Q: What does r2SCAN give for RuIn3 (space group P42/mnm) (-3% uniaxial strain parallel to [001])?
A: The avg. transverse strain ε_T is 0.955 %.

Q: What does PBEsol give for Cd5S2Se2Te (space group I-4m2) (-4.5% uniaxial strain along [001])?
A: The avg. transverse strain ε_T is 1.866 %.